## gas-phase dissociation NbCl5(thf)⁻ → NbCl4(thf)⁻ + Cl, thf: tetrahydrofuran
ωB97M-V//ωB97X-D3(BJ) results
remark: not checked against measurements; far from the other functionals
D(0 K): 3.55 eV

## the gas-phase dissociation GeCl3(NiPr2)⁺ → GeCl3 + NiPr2⁺ (rearranged)
ωB97M-V//ωB97X-D3(BJ) results
remark: not checked against measurements; the ion is at best metastable
D(0 K): -0.48 eV

## gas-phase dissociation IrCp(NCMe)⁺ (rearranged) → Ir(NCMe) + Cp⁺, NCMe: acetonitrile
ωB97M-V//ωB97X-D3(BJ) results
remark: not checked against measurements
D(0 K): 6.21 eV

## Fe(C₄H₆)⁺ formation via neutral loss of C₆H₆ from Fe(C₆H₆)(C₄H₆)⁺ in the gas phase, ligand: butadiene
ωB97M-V//ωB97X-D3(BJ) results
remark: not checked against measurements; the double hybrid and the other functionals disagree
D(0 K): 2.23 eV

## the gas-phase dissociation TiCl3(hmds)⁺ → TiCl2(hmds)⁺ (rearranged) + Cl, hmds: bis(trimethylsilyl)amido
ωB97M-V//ωB97X-D3(BJ) results
remark: not checked against measurements
D(0 K): 1.62 eV

## gas-phase dissociation Co(CO)2(NO)(thf)⁺ → Co(CO)(NO)(thf)⁺ + CO, thf: tetrahydrofuran
ωB97M-V//ωB97X-D3(BJ) results
remark: not checked against measurements; far from the other functionals; spin-contaminated
D(0 K): 0.86 eV

## gas-phase dissociation Mg(EtCp)F⁻ → MgF⁻ + EtCp
ωB97M-V//ωB97X-D3(BJ) results
remark: not checked against measurements
D(0 K): 2.18 eV

## gas-phase dissociation Nb(O)H(OiPr)2⁻ → Nb(O)H(OiPr)⁻ + OiPr
ωB97M-V//ωB97X-D3(BJ) results
remark: not checked against measurements; a ground state's spin is unsure
D(0 K): 4.33 eV

## gas-phase dissociation VPhCl3⁺ → VPhCl2 + Cl⁺
ωB97M-V//ωB97X-D3(BJ) results
remark: not checked against measurements
D(0 K): 7.64 eV

## gas-phase dissociation InMe3(C2H4)⁻ → InMe2(C2H4)⁻ (as loosely held pieces) + CH3
ωB97M-V//ωB97X-D3(BJ) results
remark: not checked against measurements
D(0 K): 2.02 eV

## gas-phase dissociation Pd(OH)(hfac)⁻ → Pd(OH)⁻ + hfac, hfac: hexafluoroacetylacetonato
ωB97M-V//ωB97X-D3(BJ) results
remark: not checked against measurements
D(0 K): 4.55 eV

## gas-phase dissociation InMe2(iPr-amd)⁺ → InMe(iPr-amd)⁺ + CH3, iPr-amd: N,N'-diisopropylacetamidinato
ωB97M-V//ωB97X-D3(BJ) results
remark: not checked against measurements
D(0 K): 1.05 eV

## gas-phase dissociation Sc(NHMe)3⁻ → Sc(NHMe)2 + NHMe⁻
ωB97M-V//ωB97X-D3(BJ) results
remark: not checked against measurements; the ion is at best metastable
D(0 K): 3.62 eV

## gas-phase dissociation CrO2(OH)(OiPr)⁺ → CrO2(OH) + OiPr⁺ (rearranged)
ωB97M-V//ωB97X-D3(BJ) results
remark: not checked against measurements; the double hybrid and the other functionals disagree; the ion is at best metastable
D(0 K): -1.45 eV

## gas-phase dissociation Ga(OH)(Me-amd)2⁻ (rearranged) → Ga(Me-amd)2 + OH⁻, Me-amd: N,N'-dimethylacetamidinato
ωB97M-V//ωB97X-D3(BJ) results
remark: not checked against measurements; the ion is at best metastable; a dipole-bound anion wouldn't show in this basis
D(0 K): 2.81 eV